DFT results

the aqueous cleavage of the Ga-P bond of Ga(OH)2(H2O)-PH2 (a cluster model of GaP) by HF, 1 further explicit water, etchant at 1 mol/L, a path on which the metal first binds the new group; r²SCAN-D4/SMD//B3LYP-D4 (remark: this method missed its lab check; the metal has fewer neighbors than in many solids, so may react far more easily than its film; the metal may hold too few waters; ωB97M-V's barriers on metals are below measured ones); Gibbs energy barrier at 25 °C (largest rise from the reactants or any minimum reached first) 53.9 kJ/mol; log10 of the Eyring rate per bond in s⁻¹ (25 °C, 1 mol/L of etchant) 3.3
HfO$_{2}$ on Si(001) with an interfacial SiO$_{2}$ layer, Si atom (bonded to 1 O at 1.64 Å and 3 Si at 2.38 to 2.47 Å; 1.3 Å from the defect's centre; 0.2 Å into the Si from the Si/SiO2 interface at the channel's lower face) at an O vacancy (charge 0; 0.9 Å into the amorphous SiO2 from the Si/SiO2 interface at the channel's lower face) in a stack; PBEsol ΔSCF on HSE06 geometries (remark: atoms' shifts narrowly missed their lab check; one small model of the interface; the frozen core made Si's shifts 12% too large in test molecules); core-level Si 2p binding-energy shift (relative to the mean line inside the Si without the defect) 1.04 eV; initial-state part of the Si 2p shift (relative to the mean line inside the Si without the defect) 0.68 eV; final-state (screening) part of the Si 2p shift (relative to the mean line inside the Si without the defect) 0.36 eV
a-In–Ga–Zn–O with cation ratio In:Ga:Zn = 5:1:6, O atom (bonded to 2 In and 2 Zn; 3.68 Å from the defect) at an O vacancy holding one H (charge -1; as H on metal; the missing O was bonded to 2 In and 2 Zn; nearest metals Zn at 1.9 Å, In at 2.1 Å, In at 2.1 Å, Zn at 2.5 Å and In at 3.2 Å); r2SCAN (remark: such values missed their lab check; a learned potential made the glass; it may ionize in a larger cell; metals trap two of the electrons, and in HSE06 such forms are almost never as stable as charge +1); quadrupole coupling C_Q of ¹⁷O 2.55 MHz; field-gradient asymmetry η 0.86
amorphous InGaZnO4, O atom (bonded to 1 In and 2 Ga; to 1 In, 2 Ga and 1 Zn without the defect; 2.48 Å from the defect) at an O vacancy (charge +2; the missing O was bonded to 2 In, 1 Ga and 1 Zn; nearest metals Zn at 2.5 Å, In at 2.5 Å, Ga at 2.7 Å, In at 2.8 Å and Zn at 3.1 Å); r2SCAN (remark: not checked against measurements; a learned potential made the glass; without the cell's charged background, about 0.2 eV higher per unit of positive charge; with the core hole its sign may differ); initial-state O 1s binding-energy shift (relative to its element's mean in the defect-free film) 0.39 eV; initial-state O 1s binding-energy shift (relative to the same atom without the defect) -0.01 eV
HCOOH on Si(100)(2×1) with a single NH$_{2}$ and a single H on each dimer, the NH$_{2}$ groups aligned on one side of the row, adsorbed as the whole molecule, 0.85 per square nanometre; r²SCAN+rVV10 (remark: at best metastable, as a reacted form is lower in r2SCAN+rVV10); net Bader charge on the adsorbate -0.09 e; vacuum level shift on adsorption 0.14 eV
[Y(HPO$_{4}$)(H$_{2}$O)$_{8}$]+ (solvent: water), capped square antiprismatic, singlet, ligand bound by 1 phosphoryl O, protonated at phosphoryl O; ligand, in any protonation state: phosphate; ωB97M-V/SMD//B3LYP-D4 with no outer waters; intrinsic atomic orbital charge on Y 1.41 e; intrinsic atomic orbital charge on the HPO4 ligand -1.47 e; mean intrinsic atomic orbital charge per water ligand 0.13 e; intrinsic atomic orbital charge on the most positive H 0.429 e
pristine Ru(0001), reaction C5HF6O2* + H2O → Hhfac + OH* at a full inhibitor layer of hexafluoroacetylacetone (enol) (bound by Hhfac → C5HO2F6* + ½ H2; 2.5 per nm²), surface cell area 1.57 nm²; RPBE//r²SCAN+rVV10 (remark: r2SCAN+rVV10 missed its lab check on layers' densities and losses); transition-state energy (relative to the separated reactants) 0.82 eV; reaction energy (from the separated reactants to the adsorbed products) 0.82 eV; reaction energy (from the separated reactants to the separated products) -1.52 eV; desorption energy of the gaseous product -2.34 eV
RuAl(110) + 12.0 N/nm² (adsorbed on the bare surface), reaction NH3(g) → N(surface) + 3/2 H2(g), 1.00 nm² supercell; RPBE//r²SCAN+rVV10 (remark: r2SCAN+rVV10 missed its lab check; a rebuilt layer, which a real surface needn't reach; r2SCAN+rVV10's magnetism here may be an artefact); mean reaction energy (from zero up to this coverage) 0.89 eV
glassy Na$_{2}$Si$_{2}$O$_{5}$, reaction Si-O + H2O → Si-OH + H-O of one molecule with one Si-O bond, at one 1.57 Å bond picked for a low transition state, with the attacked Si bonded to 4 O, and the leaving O to 1 Si and 3 Na at angles of 119°, 119° and 120° to the bond, before the molecule comes; r²SCAN+rVV10 (remark: a learned potential made the glass); Bader charge of the attacked Si 3.24 e; Bader charge of the leaving O -1.62 e
amorphous HfO$_{2}$ with 6.7 OH/nm², reaction O-[C6H11]* + HfCl4 → O-HfCl3* + [C6H11]Cl at a full inhibitor layer of 3-hexyne (bound by hexyne + H* → C6H11*; 2.5 per nm²), in-plane cell area 1.19 nm², pressure of the gas 10 Pa; transition-state theory on ωB97M-V//r²SCAN+rVV10 (remark: not checked against measurements; from a constrained structure, not a true saddle; one patch of a glass that a learned potential made; with estimated vibrations); log10 of the rate constant of the reaction from the adsorbed state in s⁻¹ (250 °C) -10.5
an extra Cl atom in amorphous Ta4N5, mean over cells, without zero-point energy; PBEsol on rescaled r²SCAN geometries (remark: not checked against measurements; a most stable site has a host atom moved to another place, and a lower one may have been missed; the glass itself settled at a site, which makes this unsure; an unconverged hop may be higher; leaves out a cell with no converged saddle; for H in metallic glasses such barriers are mostly above the measured ones; a learned potential made the glass); activation energy of diffusion 3.26 eV
4-layer WSe$_{2}$ with AbA BcB CaC AbA stacking, stacking listed bottom to top, anions in uppercase; r²SCAN+rVV10 (remark: not checked against measurements); share of the conduction band minimum on layer 1 from the bottom 29 %; share of the conduction band minimum on layer 2 from the bottom 42 %; share of the conduction band minimum on layer 3 from the bottom 24 %; share of the conduction band minimum on layer 4 from the bottom 6 %
periodic (100) heterostructure of rutile-structured TiO$_{2}$ and GeO$_{2}$, 2 and 2 cation planes in turn, stress-free, space group Pmn21, the ideal rutile cell's axes; PBEsol on r²SCAN+rVV10 geometries (remark: this method missed its lab check); optical permittivity along a 5.49; optical permittivity along b 5.55; optical permittivity along c 6.80
an isolated pair of neutral H and Rh atoms, lowest electronic state found, classical scattering by the repulsive part of the potential, by centre-of-mass energy; scalar-relativistic ωB97M-V (remark: not checked against measurements); momentum-transfer cross section (at 100 eV) 1.03 Å²; momentum-transfer cross section (at 300 eV) 0.510 Å²; momentum-transfer cross section (at 1000 eV) 0.182 Å²; momentum-transfer cross section (at 3000 eV) 0.0577 Å²
α-Al$_{2}$O$_{3}$ (surface orientation (0001), no adsorbates), ordered monolayer of the phosphonic acid C8H19O3P (R-PO(OH)2 → RPO3H* + H*, R = octyl, H* on a surface anion), 3.41 × 10¹⁴ molecules/cm², 2 per cell; optB88-vdW on rev-vdW-DF2 geometries (remark: not checked against measurements; protons moved, so the layer isn't quite the equation's product; includes a rearrangement of the surface); reaction energy per molecule (from the uncoated surface and the gas, negative if favourable) -4.53 eV
anion-substituted WZ GaN ([P] = 4.17% of anions), Ga$_{48}$P$_{2}$N$_{46}$ periodic cell, no epitaxial constraint, relaxed lattice, free of domain walls; r²SCAN+rVV10; clamped-ion piezoelectric constant e33 -0.86 C/m²; internal-strain part of the piezoelectric constant e33 1.62 C/m²; clamped-ion elastic constant C33 450 GPa
YAG (yttrium aluminium garnet) (Ia$\bar{3}$d), magnesium on the yttrium site; DD-RSH-CAM (remark: this method missed its lab check on levels); zero phonon line (electron capture at charge 0) 5.65 eV; relaxation energy (electron capture at charge 0) 1.57 eV; mean phonon energy (electron capture at charge 0) 68 meV; lower bound on the Huang Rhys factor (electron capture at charge 0) 23.1; classical barrier to nonradiative capture (electron capture at charge 0) 2.66 eV; emission peak if radiative (electron capture at charge 0) 4.08 eV
ZnF$_{2}$ bulk phase (P42/mnm), etch reaction ZnF2(s) + 2 H2(g) → ZnH2(g) + 2 HF(g); r²SCAN+rVV10; overall reaction energy per atom removed 3.90 eV
missing O atom with H added, near the boundary of amorphous HfO$_{2}$ on amorphous InGaZnO$_{4}$, d$_{int}$ = 1.0 Å (in a-InGaZnO$_{4}$, from interface #1); r2SCAN (remark: one site in one model; a metastable level in HSE06; the glass itself may hold the carrier; the passivant doesn't stay bonded at the defect; includes a wider rearrangement of the stack; its depth differs with its charge; the same calculation in HSE06 missed its lab check); transition level above valence band of amorphous InGaZnO4 (+2/+1) 1.29 eV
Al adatom on Mo(110); transition-state theory on PBEsol with r²SCAN+rVV10's prefactor (remark: the same calculation in r2SCAN+rVV10 missed its lab check on barriers); rate per path of hopping in the easiest direction (25 °C) 61000 s⁻¹; rate per path of hopping in the easiest direction (100 °C) 2.3e+06 s⁻¹; rate per path of hopping in the easiest direction (250 °C) 1.4e+08 s⁻¹; rate per path of hopping in the easiest direction (400 °C) 1.4e+09 s⁻¹
m-zirconium(IV) oxide, aluminum on the zirconium site, charge 0, spin 1/2, about C1 symmetry, nucleus: O with 3 Zr at 2.03 to 2.18 Å, 2.98 Å from the atom with the most spin; HSE06 (remark: a lower, rearranged state exists); net p spin on the atom (in its PAW sphere) 0.017 electrons
ordered Hf$_{0.5}$Zr$_{0.5}$O$_{2}$ (Cmmm), indium on the zirconium site; r²SCAN with HSE06 band edges + a polaron self-interaction correction (remark: such peaks were too low in GaN; this method missed its lab check on levels); emission peak if radiative (electron capture at charge 0) 3.40 eV
neutral F atom interacting with a neutral Co atom in vacuum, CM-frame energies, classical scattering off the repulsive wall of the lowest electronic state found; scalar-relativistic LDA (remark: not checked against measurements); momentum-transfer cross section (at 100 eV) 2.16 Å²; momentum-transfer cross section (at 300 eV) 1.25 Å²; momentum-transfer cross section (at 1000 eV) 0.622 Å²; momentum-transfer cross section (at 3000 eV) 0.283 Å²
surface reaction CH$_{3}$NC(CH$_{3}$)NCH$_{2}$* → CH$_{2}$NC(CH$_{3}$)NCH$_{2}$* + H* on the Ni-terminated δ-Ni$_{2}$Si(100) surface (axes b < a < c); rev-vdW-DF2 (remark: this method missed its lab check); activation barrier from the adsorbed reactant 1.09 eV; energy of the transition state relative to the gas-phase reactant -1.68 eV